Computed values

We ran AM05 on S_Te (next to 3 Sb) in a sheet of ScSbSe₂Te (substitution level 1/6) (remark: doubtful: it includes the strain energy of another functional's geometry) and found that its substitution energy E_sub is -0.3 eV. We ran PET-OMat-S (machine-learned potential) on CoRh₃Sb₈ (P1, #1) and found that its Voigt–Reuss–Hill shear modulus is 52.81 GPa, its E_Hill is 135.1 GPa, its highest zone-center phonon frequency of the computed cell is 233.6 cm-1, its ΔE_mix vs. P21/c RhSb₂ and P21/c CoSb₂ is 4.295 meV atom⁻¹, its Poisson's ratio (Hill) is 0.279 and its v_L (polycrystal) is 4.518 km s⁻¹. We ran HSEsol on the (010) face of Ba₂SbSnP (P2₁/m, #11) (slab thickness = 4.6 Å) and found that its conduction band minimum below the vacuum level is 3.2 eV. We ran DFT-HSE06 on V_Zn[0] (site 2 of 3) in ZrPt₆Zn₅ (C2/m, #12) (cell size N_atoms = 36) and found that its average DOS within approximately ±0.4 eV of the Fermi level is 0.206 states/eV per atom.